DFT results

optB88-vdW gives ScAlGaN3 (C2/c) a computed electronic band gap of 2.05 eV.
GGA-PBEsol predicts that HfZr2TaSi4 (Pmmm) has a density of states within about 0.2 eV of the Fermi energy of 0.499 states/eV per atom.
GGA-PBEsol gives InPS4 (I-4) a harmonic average of the effective mass of holes over crystal directions of 0.783 mₑ.
HSE06@PBE predicts that monoclinic Sn₃GeSi₂N₈ (C2) (+0.8% uniaxial strain parallel to [010]) has a computed smallest valence-to-conduction band gap at the same k-point of 2.247 eV.
As measured, GaN (P63mc) has an electronic permittivity of 5.35 (hexagonal, 298 K) and a refractive index of 2.35 (wurtzite, at 1000 nm). GGA-PBEsol gives wurtzite GaN (P63mc) a minimum optical phonon frequency ω_min at the Γ point (imaginary modes negative) of 137.9 1/cm, a ⟨ε∞⟩ of 5.832 and a static refractive index n(0) averaged over directions of 2.415.
GGA-PBE predicts that orthorhombic Fe₂RhCo intermetallic (Cmmm) has a total magnetic moment per atom of 2.14 μB per atom.
PET-OMat-S (machine-learned potential) predicts that trigonal LiCrOS (P3m1) (remark: not the ground state) has a cell volume per atom of 12.7 A^3/atom.
PET-OMat-S (machine-learned potential) gives trigonal ordered HgSe₀.₅Te₀.₅ (P3m1) (in the Cd₂SeTe lattice) a bulk modulus K of 41 GPa.
HSE06 gives MgGeFe4O8 (F-43m) (spins ferromagnetic) a largest local magnetic moment (spin contribution) of 3.980 μ_B.
MACE-MPA-0+D3(BJ) (machine-learned potential) gives rhombohedral silver aluminum platinum oxide (AgAlPt₃O₈) (R3m) a Hill-averaged shear modulus GH of 23.23 GPa, a Hill-averaged Young's modulus of 66.27 GPa, a C11 of 236.6 GPa, a C12 of 129.9 GPa, a C13 of 101.9 GPa and a C33 of 214.7 GPa.
PET-MAD-S 1.6 (machine-learned potential) predicts that orthorhombic ordered In₀.₇₅Ga₀.₂₅P (Amm2) (-0.75% isotropic strain within the (001) plane) has a strain-induced change in total energy of 0.789 meV/atom and a half-trace of the in-plane stress tensor (compression negative) of -0.699 GPa.
GGA-PBEsol gives orthorhombic indium aluminum arsenide (InAl₂As₃) (Imm2) a ρ of 4.444 g cm⁻³, an average distance from each atom to its closest neighbor of 2.481 angstrom, an a-axis lattice constant of 4.110 angstrom, a unit-cell parameter b of 12.32 angstrom, a unit-cell parameter c of 5.809 angstrom and a ⟨d⟩ from the As site to its 4 NNs of 2.518 angstrom.
SevenNet-0 (machine-learned potential) gives monoclinic tantalum tungsten molybdenum phosphide (TaWMo₂P₄) (Cm) a bulk modulus K of 216 GPa.
r²SCAN predicts that monoclinic NbW₂Mo₂ intermetallic (Cm) (+3.6% isotropic strain within the (001) plane) has a cell volume per atom of 16.9 A^3/atom.
PBE0 gives tetragonal ordered Zr₀.₅Hf₀.₅O₂ (P-4m2) (in the ZrTiO₄ lattice) a computed smallest valence-to-conduction band gap at the same k-point of 7.032 eV.
Experimentally, Si0.5Ge0.5 (alloy, amorphous) has an optical gap of 1.43 eV (film, hydrogenated a-Si,Ge:H, about 50 at.% Ge, magnetron sputtered, Tauc plot). WC predicts that tetragonal ordered Si₀.₅Ge₀.₅ (I-4m2) (in the SiSn lattice) has a computed electronic band gap of 0.00 eV.
SevenNet-0 (machine-learned potential) predicts that orthorhombic rubidium silver iodide (RbAg₂I₃) (Cmcm) has a minimum optical phonon frequency ω_min at the Γ point (imaginary modes negative) of 18.21 1/cm.
revPBE+D3(BJ) predicts that rhombohedral ordered InP₀.₄As₀.₆ (R3m) (remark: doubtful: it includes the strain energy of another functional's geometry) has a formation energy from the elements of -0.13 eV per atom.
PET-OMat-S (machine-learned potential) predicts that RuRhCo2 (P3m1) (+0.75% biaxial strain in the (0001) plane) has a strain-induced change in total energy of 1.922 meV/atom and a half-trace of the in-plane stress tensor (compression negative) of 3.187 GPa.
HSE06 gives trigonal indium aluminum arsenide (In₂AlAs₃) (P3m1) a computed smallest valence-to-conduction band gap at the same k-point of 1.124 eV.
In experiments on TlAsS2 (lorandite, P21/c), the band gap is 1.8 eV. r²SCANh gives TlAsS2 (R-3m) a computed smallest valence-to-conduction band gap at the same k-point of 1.053 eV.
GGA-PBEsol gives orthorhombic Au₄PbSiP₂Bi₂ (Amm2) a ρ of 10.14 g cm⁻³, an average distance from each atom to its closest neighbor of 2.426 angstrom, an a-axis lattice constant of 10.80 angstrom, a unit-cell parameter b of 3.701 angstrom, a unit-cell parameter c of 12.32 angstrom and a ⟨d⟩ from the Bi site to its 6 NNs of 2.839 angstrom.
GGA-PBE gives monoclinic iridium palladium nickel silicide (IrPd₂Ni₅Si₈) (Pm) a minimum first-shell distance around Ir of 2.397 angstrom and a longest Ir–neighbour distance in the first coordination sphere of 2.907 angstrom.
SevenNet-0 (machine-learned potential) predicts that CdScInO4 (R3m) (+1.5% uniaxial strain along [0001]) has a cell volume per atom of 14.3 A^3/atom.
rev-vdW-DF2 gives trigonal ScGe₂SbS₅ (P3m1) a computed electronic band gap of 0.78 eV.
PET-OMat-S (machine-learned potential) predicts that monoclinic PdNi₃Ge₂Si₂ (Pm) (-3% uniaxial strain parallel to [100]) has a cell volume per atom of 13.6 A^3/atom.
GGA-PBE predicts that monoclinic PdCoGeSi (Pm) has a cell volume per atom of 14.2 A^3/atom.
GGA-PBEsol gives monoclinic RuCo intermetallic (Pm) (+1.5% isotropic strain within the (001) plane) an a-axis lattice constant of 4.506 angstrom, a unit-cell parameter b of 2.620 angstrom, a unit-cell parameter c of 8.389 angstrom, a ρ of 10.92 g cm⁻³, an average distance from each atom to its closest neighbor of 2.520 angstrom and a minimum first-shell distance around Ru of 2.515 angstrom.
HSE03 gives trigonal CuFeOTe (P3m1) (remark: not the ground state) a total magnetic moment per atom of 1.06 μB per atom.
GGA-PBEsol gives tetragonal nickel vanadium nitride (Ni₂V₂N) (P4/mmm) a ρ of 7.208 g cm⁻³, an average distance from each atom to its closest neighbor of 2.030 angstrom, an a-axis lattice constant of 3.825 angstrom, a unit-cell parameter c of 3.673 angstrom and a ⟨d⟩ from the V site to its 2 NNs of 1.912 angstrom.
r²SCAN predicts that hexagonal barium indium phosphide (BaIn₂P₂) (P6₃/mmc) has a minimum optical phonon frequency ω_min at the Γ point (imaginary modes negative) of 33.83 1/cm.
rSCAN predicts that a nanosheet of zirconium tungsten titanium selenide (Zr₂WTiSe₈) has a workfunction of 5.26 eV.